{"formula": "trigonal tungsten semicarbide", "sg": "P-31m", "case": "Os dissolved, rich limits set by the pure elements or spontaneous vacancies, ignoring other compounds", "xc": "PBEsol on r2SCAN geometries", "remark": "the same calculation in r2SCAN missed its lab check", "equilibrium activation energy for diffusion by the W vacancy mechanism, relative to its most stable site (W-rich limit) [eV]": 4.39, "activation energy for W-vacancy-mediated diffusion at equilibrium under C-rich conditions, referenced to the most stable site [eV]": 4.28}